| Compound | Theory | Remark | Free energy of adsorption with harmonic vibrational contributions at 200 °C and 10 Pa [eV] | Free energy of adsorption with harmonic vibrational contributions at 300 °C and 10 Pa [eV] | Free energy of adsorption with harmonic vibrational contributions at 400 °C and 10 Pa [eV] |
|---|---|---|---|---|---|
| adsorbed AlCl on the Al-terminated ZrAl₃(110) slab in the D0₂₃ structure | optB88-vdW//rev-vdW-DF2 | the same calculation in rev-vdW-DF2 missed its lab check on binding energies; some starts fell apart, so it may be short-lived | -0.61 | -0.38 | -0.16 |
| Co(CO)₃(NO) on Co/Si-terminated CoSi₂(110) | RPBE//rev-vdW-DF2 | the same calculation in rev-vdW-DF2 missed its lab check on binding energies; a bond is so stretched that an adsorbate may be little more than its pieces; a ligand is bound by another atom than usual | 0.57 | 0.88 | 1.18 |
| Al(EtCp)(CH3)2 adsorbed on Al-terminated NiAl(100) | r²SCAN+rVV10//rev-vdW-DF2 | the same calculation in rev-vdW-DF2 missed its lab check on binding energies; an adsorbate's ring lies on the surface, and has nearly left its metal | -1.44 | -1.10 | -0.76 |
| Al(EtCp)Cl2 adsorbed on Al-terminated Ni2Al3(10-11) | optB88-vdW//rev-vdW-DF2 | the same calculation in rev-vdW-DF2 missed its lab check on binding energies | -1.38 | -1.11 | -0.85 |
| NO adsorbed on Si/Ti-terminated Ti5Si3(0001) | RPBE//rev-vdW-DF2 | the same calculation in rev-vdW-DF2 missed its lab check on binding energies; the program warned about an electronic state | -2.44 | -2.18 | -1.93 |
| CH₃NHCCH adsorbate on Al/Cu-terminated θ-phase CuAl₂(101) | rev-vdW-DF2 | this method missed its lab check on binding energies | -1.20 | -0.91 | -0.63 |
| N₂ on Rh(100) | r²SCAN+rVV10//rev-vdW-DF2 | the same calculation in rev-vdW-DF2 missed its lab check on binding energies | 0.26 | 0.51 | 0.76 |
| CH₃CH₂CH₂N(CH₃)CH₃ on the Ni/Si-terminated NiSi(010) surface (b < a < c setting) | optB88-vdW//rev-vdW-DF2 | the same calculation in rev-vdW-DF2 missed its lab check on binding energies | 0.07 | 0.34 | 0.62 |